First-principles data

rhombohedral titanium tantalum zinc carbide (TiTaZnC) [R3m], (11-20) surface, 9.2 Å slab by DFT-PBEsol → γ_surf 2.5 J m⁻²
tetragonal scandium hafnium germanide (Sc2HfGe2) [P4/mbm], (100) surface, 3.6 Å slab by HSEsol (remark: doubtful: it includes the strain energy of another functional's geometry) → γ_surf 2.1 J m⁻²
tetragonal calcium scandium selenide (CaScSe2) [P4/mmm], (110) surface, 5.6 Å slab by DFT-r2SCAN → γ_surf 0.4 J m⁻²
orthorhombic intermetallic Mn6Co5Pt(001) surface [Immm], 18.2 Å slab by DFT-HSE06 (remark: doubtful: it includes the strain energy of another functional's geometry) → γ_surf 1.4 J m⁻²
tetragonal intermetallic HfV2Ga4(101) surface [I4/mmm], 4.0 Å slab by DFT-PBEsol → γ_surf 1.6 J m⁻²
monoclinic intermetallic Rh3Sn4(100) surface [C2/m], 18.8 Å slab by r2SCAN+rVV10 (remark: doubtful: it includes the strain energy of another functional's geometry) → γ_surf 1.8 J m⁻²
trigonal tantalum niobium vanadium carbide (TaNb2VC2) [P3m1], (11-20) surface, 9.2 Å slab by rev-vdW-DF2 (remark: doubtful: it includes the strain energy of another functional's geometry) → γ_surf 3.4 J m⁻²
cubic iridium rhodium zinc silicide (IrRhZnSi) [F-43m], (110) surface, 10.4 Å slab by r2SCAN+D3(BJ)+SOC → γ_surf 1.8 J m⁻²
tetragonal intermetallic MgLaCu2Al(100) surface [I-4m2], 6.2 Å slab by DFT (LDA) (remark: doubtful: it includes the strain energy of another functional's geometry) → γ_surf 1.2 J m⁻²
tetragonal intermetallic YSc2Al(110) surface [P4mm], 11.7 Å slab by DFT-PBEsol → γ_surf 1.2 J m⁻²
ZrPt5Zn4 [P4/mmm], (110) surface, 8.2 Å film by DFT-HSE06 (remark: doubtful: it includes the strain energy of another functional's geometry) → γ_surf 1.6 J m⁻²
tetragonal nickel zirconium germanide (Ni2ZrGe2) [P4/nmm], (100) surface, 7.6 Å slab by PET-OMat-S (machine-learned potential) → γ_surf 1.4 J m⁻²